tetragonal AlPO₄ [I-4, no. 82] by r2SCAN (remark: signs depend on the cell's orientation) => ionic Pockels coefficient r13 -0.12 pm/V, ionic Pockels coefficient r51 0.07 pm/V
orthorhombic BaSrAl₄O₈ [Imm2, no. 44] by r2SCAN (remark: signs depend on the cell's orientation) => ionic Pockels coefficient r23 0.00 pm/V, ionic Pockels coefficient r33 -0.44 pm/V
hexagonal Ba₄Zn₃F₁₄ [P-62m, no. 189] by r2SCAN (remark: signs depend on the cell's orientation) => ionic Pockels coefficient r11 -0.12 pm/V